Simulation summary

SCAN gives a Si-on-S substitution (Si(S)) in zinc-blende ZnS (F-43m) (substituted fraction x = 1/16) (remark: doubtful: it includes the strain energy of another functional's geometry) a substitution energy of 5.13 eV.